r²SCAN+U predicts that Ba3 Fe2 O9 Zn1 (space group P3̄m1) has an interband ε2 (0.5 eV) of 37, an interband ε2 (0.75 eV) of 21, an interband ε2 (1 eV) of 9.6, an interband ε2 (1.25 eV) of 7.2, an interband ε2 (1.5 eV) of 5.8 and an interband ε2 (2 eV) of 4.6.
r²SCAN gives C1 Mg1 Zr2 (space group R3̄m) an interband ε2 (3 eV) of 10 and an interband ε2 (5 eV) of 7.8.
r²SCAN+rVV10 gives Sb2Po2Se (space group R-3m) an interband ε2 (3 eV) of 17 and an interband ε2 (5 eV) of 1.9.
r²SCAN predicts that Ba2 Ge1 Pt4 Sn3 (space group P4̄m2) has an interband ε2 (0.5 eV) of 51, an interband ε2 (0.75 eV) of 53, an interband ε2 (1 eV) of 40, an interband ε2 (1.25 eV) of 24, an interband ε2 (1.5 eV) of 21 and an interband ε2 (2 eV) of 13.
r²SCAN predicts that Mg2 Si2 Zn1 (space group P1̄) has an interband ε2 (3 eV) of 32 and an interband ε2 (5 eV) of 6.1.
r²SCAN predicts that Ca2 Cu4 Ge4 Y1 (space group Immm) has an interband ε2 (0.5 eV) of 44, an interband ε2 (0.75 eV) of 33, an interband ε2 (1 eV) of 21, an interband ε2 (1.25 eV) of 17, an interband ε2 (1.5 eV) of 14 and an interband ε2 (2 eV) of 12.
r²SCAN gives B6 Ca3 Rh8 (space group Fmmm) an interband ε2 (3 eV) of 11 and an interband ε2 (5 eV) of 7.3.
r²SCAN gives MgHf2P3 (space group P-3m1) an interband ε2 (0.5 eV) of 9.1, an interband ε2 (0.75 eV) of 10, an interband ε2 (1 eV) of 9.7, an interband ε2 (1.25 eV) of 9.9, an interband ε2 (1.5 eV) of 12 and an interband ε2 (2 eV) of 8.0.
r²SCAN predicts that C1 In1 Ni2 Ru1 (space group P4/mmm) has an interband ε2 (0.5 eV) of 15, an interband ε2 (0.75 eV) of 21, an interband ε2 (1 eV) of 21, an interband ε2 (1.25 eV) of 31, an interband ε2 (1.5 eV) of 24 and an interband ε2 (2 eV) of 17.
r²SCAN gives Au4 La2 Si3 Zn1 (space group P4̄m2) an interband ε2 (0.5 eV) of 84, an interband ε2 (0.75 eV) of 30, an interband ε2 (1 eV) of 20, an interband ε2 (1.25 eV) of 16, an interband ε2 (1.5 eV) of 13 and an interband ε2 (2 eV) of 17.
r²SCAN predicts that Ag1 Sn1 Y1 (space group P6₃mc) has an interband ε2 (3 eV) of 14 and an interband ε2 (5 eV) of 8.1.
r²SCAN gives Ni1 Zn1 Zr4 (space group I422) an interband ε2 (3 eV) of 14 and an interband ε2 (5 eV) of 7.4.